Calculated properties

| Formula | System | Theory | Remark | ⁷¹Ga NMR quadrupolar coupling parameter C_Q [MHz] | EFG asymmetry parameter η |
|---|---|---|---|---|---|
| amorphous InGaZnO4 | Ga atom (bonded to 6 O; to 5 O without the defect; 2.66 Å from the defect) at interstitial H (charge -1; as a hydroxyl; nearest metals Ga at 2.2 Å, Ga at 2.5 Å, Ga at 2.7 Å, Zn at 2.8 Å and In at 3.0 Å) | DFT (r2SCAN) | such values missed their lab check; a learned potential made the glass; metals trap two of the electrons, and in HSE06 such forms are almost never as stable as charge +1; includes a lasting rearrangement of the glass | -19.4 | 0.75 |